DFT results

crystal  symmetry  theory  excess of the least direct gap over the band gap by DD-r2SCANH [eV]
BBO  R$\bar{3}$  DD-r2SCANH with spin-orbit coupling  0.17
geikielite (magnesium titanate)  R$\bar{3}$  DD-r2SCANH  0.02
KAu$_3$S$_2$  P$\bar{3}$m1  DD-r2SCANH with spin-orbit coupling  0.47
Al$_2$Si$_2$O$_5$F$_4$  Cm  DD-r2SCANH  0.05
CaSeO4  I41/a  DD-r2SCANH with spin-orbit coupling  0.04
lithium metaphosphate  I$\bar{4}$2d  DD-r2SCANH  0.09
NaSO3F·H2O  Cc  DD-r2SCANH  0.00
cubic perovskite cesium calcium fluoride  -  DD-r2SCANH with spin-orbit coupling  0.00
(Br$_2$)(Cl$_2$)(ICl$_3$)  P1  DD-r2SCANH with spin-orbit coupling  0.09
ordered Mg$_{0.5}$Zn$_{0.5}$Te  I$\bar{4}$2d  DD-r2SCANH with spin-orbit coupling  0.00
SrHf(BO$_3$)$_2$  R$\bar{3}$  DD-r2SCANH with spin-orbit coupling  0.11
K$_2$PdO$_2$  Immm  DD-r2SCANH with spin-orbit coupling  0.20